Simulation summary

When an isolated Co adatom on Ag(111) under 1.5% biaxial compressive strain is calculated with r2SCAN+rVV10, the adatom–Ag bond length (shortest) at the lowest-barrier diffusion transition state is 2.51 Å, the perpendicular height at the transition state for the most favourable hop, referenced to the clean surface's highest atom is 1.89 Å, the net atomic charge from Bader analysis at the saddle of the easiest hop is 0.22 e and the size of the adatom's Hirshfeld spin moment at the activated state of the easiest hop is 2.16 μB.

We ran PBEsol on Pt adatom on Ag(2 ML)/Pt(111), pseudomorphic (remark: the added element's arrangement is assumed) and found that its d$_{min}$(adatom–Ag) at the lowest-energy adsorption site is 2.59 Å, its vertical adatom height in the most favourable adsorption site, referenced to the clean surface's outermost atom is 1.96 Å, its QTAIM (Bader) charge at the minimum-energy site is -0.34 e, its adatom local spin magnetic moment, magnitude, by Hirshfeld analysis at the energetically most favourable site is 0.00 μB and its energy of the hcp hollow relative to the fcc hollow is 0.041 eV.